Computed values

Crystal  Method  Remark  Normal stiffness Kn [GPa/nm]
GaNH3F3 (2L)  r²SCAN+rVV10  this method failed a lab check: normal stiffness  76.3